First-principles data

Crystal, Space group, Theory, Result
BiScSe3, P21/m, DFT (r2SCAN), "E_g (r2SCAN, no SOC) 1.18 eV"
Ca3Pd2Au4, C2/m, DFT (r2SCAN), spectral reflectance R(λ) at 450 nm 49 %; spectral reflectance R(λ) at 550 nm 50 %; spectral reflectance R(λ) at 633 nm 53 %; spectral reflectance R(λ) at 650 nm 54 %
BiCrI6, C2, r2SCAN+U+rVV10, average volume per atom 39.2 Å³ per atom
Tl3NpSb3Se8, R-3m, r2SCAN+rVV10, maximum sphere-projected spin moment 3.08 μB
Na2CeBiSe4, P2/m, r2SCAN+rVV10, ΔE_f -1.40 eV atom⁻¹
Ho5PdBi2, Pnma, r2SCAN+rVV10, density of states at the Fermi level 0.54 per eV per atom
Y2Mg17Ru4, I-42m, DFT (r2SCAN), average Y Bader charge 1.22 e; average Mg Bader charge 1.18 e; average Ru Bader charge -5.60 e
WPd3, Pmmn, DFT (r2SCAN), absorptive part of the interband relative permittivity at 3 eV 29; absorptive part of the interband relative permittivity at 5 eV 7.6